Relaxed structures from a DFT study of SiCl4 adsorbed on Ru/Si-terminated CsCl-type RuSi(110) precovered with 12.3 F per nm²

They can include metastable forms and reference structures, such as a clean host or a free molecule. Learned potentials proposed many of the starting structures, and made any amorphous part.

A slab (Cl4F12Ru32Si33), relaxed in rev-vdW-DF2 with the first 32 atoms held:
81
Lattice="10.1525 0 0 -3.3842 9.5719 0 0 0 27.5" pbc="T T F"
Ru 0.846 1.196 6
Si 3.384 1.196 6
Ru 5.922 1.196 6
Si 8.46 1.196 6
Si 0 3.59 6
Ru 2.538 3.59 6
Si 5.076 3.59 6
Ru 7.614 3.59 6
Ru -0.846 5.982 6
Si 1.692 5.982 6
Ru 4.23 5.982 6
Si 6.768 5.982 6
Si -1.692 8.375 6
Ru 0.846 8.375 6
Si 3.384 8.375 6
Ru 5.922 8.375 6
Si 0 0 8.072
Ru 2.538 0 8.072
Si 5.076 0 8.072
Ru 7.614 0 8.072
Ru -0.846 2.393 8.072
Si 1.692 2.393 8.072
Ru 4.23 2.393 8.072
Si 6.768 2.393 8.072
Si -1.692 4.786 8.072
Ru 0.846 4.786 8.072
Si 3.384 4.786 8.072
Ru 5.922 4.786 8.072
Ru -2.538 7.179 8.072
Si 0 7.179 8.072
Ru 2.538 7.179 8.072
Si 5.076 7.179 8.072
Ru 5.909 1.192 9.992
Ru 2.537 3.567 10.017
Ru 7.605 3.604 9.965
Ru 4.216 5.984 9.995
Ru 0.843 8.352 10.015
Ru 5.912 8.391 9.967
Ru 0.829 1.159 10.139
Ru -0.865 5.944 10.14
Si 3.321 1.124 10.25
Si 8.388 1.177 10.166
Si 0.018 3.506 10.209
Si 5.063 3.561 10.156
Si 6.699 5.966 10.164
Si -1.674 8.289 10.213
Si 3.369 8.349 10.161
Si 1.627 5.909 10.253
Ru 8.973 2.503 12.041
Ru 7.286 7.291 12.048
Ru 4.24 2.247 12.132
Ru 0.946 4.552 12.117
Ru 5.914 4.69 12.069
Ru 2.532 7.037 12.136
Ru -0.736 9.341 12.115
Ru 4.225 9.472 12.081
Si 0.015 0.163 12.318
Si -1.691 4.946 12.337
Si 6.584 2.23 12.731
Si 3.466 4.553 12.705
Si 4.883 6.999 12.694
Si 1.787 9.356 12.719
F -0.128 0.698 13.868
F -1.851 5.388 13.913
F -0.187 7.525 14.042
Si 2.979 1.984 14.146
F 1.541 2.759 14.057
Si 1.258 6.761 14.142
F 2.432 0.432 14.315
F 6.792 2.322 14.34
F 3.505 4.727 14.338
F 0.72 5.208 14.33
F 5.112 6.962 14.302
F 1.82 9.525 14.354
F 3.57 2.272 15.587
F 1.834 7.067 15.587
Cl -2.67 7.953 16.23
Cl 4.469 9.416 16.273
Cl 0.413 1.582 17.1
Si 6.294 9.321 17.173
Cl 6.056 8.759 19.111

A slab (Cl4F12Ru32Si33), relaxed in rev-vdW-DF2 with the first 32 atoms held:
81
Lattice="10.1525 0 0 -3.3842 9.5719 0 0 0 27.5" pbc="T T F"
Ru 0.846 1.196 6
Si 3.384 1.196 6
Ru 5.922 1.196 6
Si 8.46 1.196 6
Si 0 3.59 6
Ru 2.538 3.59 6
Si 5.076 3.59 6
Ru 7.614 3.59 6
Ru -0.846 5.982 6
Si 1.692 5.982 6
Ru 4.23 5.982 6
Si 6.768 5.982 6
Si -1.692 8.375 6
Ru 0.846 8.375 6
Si 3.384 8.375 6
Ru 5.922 8.375 6
Si 0 0 8.072
Ru 2.538 0 8.072
Si 5.076 0 8.072
Ru 7.614 0 8.072
Ru -0.846 2.393 8.072
Si 1.692 2.393 8.072
Ru 4.23 2.393 8.072
Si 6.768 2.393 8.072
Si -1.692 4.786 8.072
Ru 0.846 4.786 8.072
Si 3.384 4.786 8.072
Ru 5.922 4.786 8.072
Ru -2.538 7.179 8.072
Si 0 7.179 8.072
Ru 2.538 7.179 8.072
Si 5.076 7.179 8.072
Ru 0.841 1.202 9.983
Ru 5.921 1.168 9.986
Ru 2.54 3.584 10.007
Ru 7.601 3.59 10.035
Ru 4.25 5.977 10.01
Ru 5.928 8.374 9.981
Ru -0.804 6.026 10.077
Si 3.435 8.377 10.115
Si 3.354 1.227 10.224
Si 8.487 1.207 10.173
Si -0.036 3.605 10.15
Si 5.049 3.581 10.153
Si 1.762 5.951 10.235
Si -1.741 8.449 10.218
Ru 0.785 8.426 10.171
Si 6.79 5.967 10.267
Ru 7.626 0.005 12.025
Ru -0.763 2.42 12.047
Ru 4.433 2.31 12.065
Ru 1.021 4.635 12.074
Ru 2.593 7.224 12.068
Ru 7.444 7.34 12.111
Ru 2.387 0.167 12.195
Ru 5.951 4.755 12.152
Si -0.163 7.171 12.189
Si 5.048 0.036 12.266
Si 6.935 2.485 12.5
Si 10.073 0.08 12.647
Si 4.963 7.17 12.652
Si 1.843 2.519 13.011
Si 2.771 5.335 13.506
F 4.309 4.715 13.734
F 0.112 6.915 13.786
F 1.897 9.062 13.833
F -1.237 4.475 13.905
Si 7.407 5.103 13.978
F 7.054 2.102 14.105
F 3.144 2.636 14.08
F 9.722 0.064 14.243
F 0.689 2.466 14.212
F 7.736 6.686 14.329
F 4.976 7.239 14.293
Cl -1.005 9.417 14.883
F 2.368 5.484 15.046
F 6.833 4.611 15.383
Cl 4.954 1.567 16.321
Si 3.665 0.031 16.536
Cl 1.247 7.85 16.799
Cl 2.38 0.382 18.067

A slab (Cl4F12Ru32Si33), relaxed in rev-vdW-DF2 with the first 32 atoms held:
81
Lattice="10.1525 0 0 -3.3842 9.5719 0 0 0 27.5" pbc="T T F"
Ru 0.846 1.196 6
Si 3.384 1.196 6
Ru 5.922 1.196 6
Si 8.46 1.196 6
Si 0 3.59 6
Ru 2.538 3.59 6
Si 5.076 3.59 6
Ru 7.614 3.59 6
Ru -0.846 5.982 6
Si 1.692 5.982 6
Ru 4.23 5.982 6
Si 6.768 5.982 6
Si -1.692 8.375 6
Ru 0.846 8.375 6
Si 3.384 8.375 6
Ru 5.922 8.375 6
Si 0 0 8.072
Ru 2.538 0 8.072
Si 5.076 0 8.072
Ru 7.614 0 8.072
Ru -0.846 2.393 8.072
Si 1.692 2.393 8.072
Ru 4.23 2.393 8.072
Si 6.768 2.393 8.072
Si -1.692 4.786 8.072
Ru 0.846 4.786 8.072
Si 3.384 4.786 8.072
Ru 5.922 4.786 8.072
Ru -2.538 7.179 8.072
Si 0 7.179 8.072
Ru 2.538 7.179 8.072
Si 5.076 7.179 8.072
Ru -0.865 5.962 9.94
Ru 5.914 1.197 9.984
Ru 7.642 3.609 9.95
Ru 0.86 8.375 9.976
Ru 0.766 1.206 10.132
Si 8.423 1.222 10.136
Ru 2.536 3.664 10.138
Ru 4.257 5.95 10.113
Si 1.688 6.022 10.143
Si -1.632 8.334 10.118
Ru 5.996 8.371 10.137
Si 3.386 1.234 10.193
Si 5.139 3.533 10.164
Si 6.774 5.997 10.247
Si 0.069 3.575 10.285
Si 3.38 8.397 10.274
Ru 0.335 5.271 12.031
Ru 7.58 0.25 12.072
Ru 4.364 2.26 12.133
Ru 8.769 2.868 12.114
Ru 6.186 4.6 12.141
Ru 2.334 7.179 12.099
Ru -0.688 9.534 12.114
Si 3.784 4.606 12.2
Ru -2.209 6.965 12.195
Si -3.038 9.23 12.229
Si 1.808 9.488 12.77
Si 6.591 2.308 13.026
Si 0.039 7.498 13.099
F 4.574 7.49 13.281
F 9.572 0.129 13.534
Si 5.969 6.588 13.467
Si -1.593 4.808 13.559
F 3.042 5.114 13.581
F 1.048 2.382 13.763
Si 2.25 1.317 13.984
F 3.509 2.338 14.325
F -0.104 4.756 14.339
F 2.028 9.39 14.387
F 6.604 2.245 14.636
F 0.131 7.404 14.704
F 7.699 4.733 14.915
F 5.993 6.665 15.057
F 1.953 0.623 15.383
Cl -0.773 2.369 16.693
Cl 2.106 4.058 16.754
Si 0.308 3.789 17.682
Cl -0.71 5.548 17.699
Cl 0.63 3.162 19.59

A slab (Cl4F12Ru32Si33), relaxed in rev-vdW-DF2 with the first 32 atoms held:
81
Lattice="10.1525 0 0 -3.3842 9.5719 0 0 0 27.5" pbc="T T F"
Ru 0.846 1.196 6
Si 3.384 1.196 6
Ru 5.922 1.196 6
Si 8.46 1.196 6
Si 0 3.59 6
Ru 2.538 3.59 6
Si 5.076 3.59 6
Ru 7.614 3.59 6
Ru -0.846 5.982 6
Si 1.692 5.982 6
Ru 4.23 5.982 6
Si 6.768 5.982 6
Si -1.692 8.375 6
Ru 0.846 8.375 6
Si 3.384 8.375 6
Ru 5.922 8.375 6
Si 0 0 8.072
Ru 2.538 0 8.072
Si 5.076 0 8.072
Ru 7.614 0 8.072
Ru -0.846 2.393 8.072
Si 1.692 2.393 8.072
Ru 4.23 2.393 8.072
Si 6.768 2.393 8.072
Si -1.692 4.786 8.072
Ru 0.846 4.786 8.072
Si 3.384 4.786 8.072
Ru 5.922 4.786 8.072
Ru -2.538 7.179 8.072
Si 0 7.179 8.072
Ru 2.538 7.179 8.072
Si 5.076 7.179 8.072
Ru 7.59 3.586 9.95
Ru 2.513 3.559 9.97
Ru -0.833 5.957 9.977
Ru 0.864 8.377 9.999
Ru 5.912 1.177 10.09
Si 8.53 1.26 10.123
Ru 4.245 5.924 10.095
Si 1.64 5.977 10.132
Si -1.608 8.38 10.147
Ru 5.888 8.425 10.117
Ru 0.834 1.169 10.165
Si 3.418 1.233 10.22
Si 5.106 3.547 10.229
Si -0.027 3.611 10.193
Si 6.763 5.966 10.227
Si 3.388 8.236 10.25
Ru 7.155 0.346 12.016
Ru 2.595 0.037 12.112
Ru 9.112 2.512 12.058
Ru 4.01 2.61 12.122
Ru 0.965 4.745 12.078
Ru -2.302 7.012 12.108
Ru 2.382 7.179 12.123
Ru 6.211 4.575 12.153
Si -3.148 9.209 12.184
Si 3.691 4.964 12.32
Si 1.54 2.373 12.454
Si -1.442 4.809 12.784
Si 0.032 7.15 12.805
Si 6.559 2.37 13.238
F 9.534 0.347 13.41
Si 2.236 9.02 13.602
F 3.496 5.782 13.765
F 4.099 0.096 13.853
F 1.346 2.104 14.059
F 5.153 2.337 14.171
Si 6.696 6.84 14.19
F 5.314 7.65 14.325
F -1.216 4.681 14.389
F 6.124 5.289 14.404
F 0.123 7.109 14.434
F 7.579 2.339 14.509
F 2.716 8.851 15.109
F 7.479 7.141 15.54
Cl 1.718 4.652 16.088
Cl 3.056 1.681 16.799
Cl -0.257 2.08 16.875
Si 1.535 2.967 17.234
Cl 1.652 3.507 19.191

A slab (F12Ru32Si32), relaxed in rev-vdW-DF2 with the first 32 atoms held:
76
Lattice="10.1525 0 0 -3.3842 9.5719 0 0 0 27.5" pbc="T T F"
Ru 0.846 1.196 6
Si 3.384 1.196 6
Ru 5.922 1.196 6
Si 8.46 1.196 6
Si 0 3.59 6
Ru 2.538 3.59 6
Si 5.076 3.59 6
Ru 7.614 3.59 6
Ru -0.846 5.982 6
Si 1.692 5.982 6
Ru 4.23 5.982 6
Si 6.768 5.982 6
Si -1.692 8.375 6
Ru 0.846 8.375 6
Si 3.384 8.375 6
Ru 5.922 8.375 6
Si 0 0 8.072
Ru 2.538 0 8.072
Si 5.076 0 8.072
Ru 7.614 0 8.072
Ru -0.846 2.393 8.072
Si 1.692 2.393 8.072
Ru 4.23 2.393 8.072
Si 6.768 2.393 8.072
Si -1.692 4.786 8.072
Ru 0.846 4.786 8.072
Si 3.384 4.786 8.072
Ru 5.922 4.786 8.072
Ru -2.538 7.179 8.072
Si 0 7.179 8.072
Ru 2.538 7.179 8.072
Si 5.076 7.179 8.072
Ru 7.641 3.609 9.95
Ru -0.864 5.962 9.94
Ru 5.913 1.197 9.985
Ru 0.859 8.375 9.976
Ru 0.766 1.206 10.131
Si 8.424 1.222 10.135
Ru 2.535 3.664 10.139
Ru 4.258 5.949 10.113
Si 1.69 6.024 10.143
Si -1.631 8.333 10.12
Ru 5.997 8.371 10.137
Si 3.385 1.233 10.193
Si 5.138 3.532 10.165
Si 6.776 5.997 10.248
Si 0.068 3.575 10.285
Si 3.381 8.398 10.275
Ru 0.338 5.271 12.03
Ru 7.58 0.254 12.071
Ru 4.36 2.26 12.134
Ru 8.768 2.872 12.114
Ru 6.189 4.598 12.141
Ru 2.336 7.182 12.099
Ru -0.69 9.537 12.115
Si 3.787 4.606 12.2
Ru -2.206 6.96 12.198
Si -3.038 9.221 12.229
Si 1.809 9.491 12.77
Si 6.588 2.31 13.027
Si 0.042 7.501 13.096
F 4.579 7.481 13.285
F 9.564 0.118 13.529
Si 5.971 6.579 13.471
Si -1.576 4.804 13.573
F 3.039 5.117 13.576
F 1.019 2.364 13.78
Si 2.237 1.314 13.989
F 3.479 2.353 14.331
F -0.081 4.752 14.339
F 2.029 9.393 14.387
F 6.613 2.247 14.637
F 0.132 7.405 14.7
F 7.734 4.723 14.937
F 5.999 6.648 15.06
F 1.946 0.619 15.389
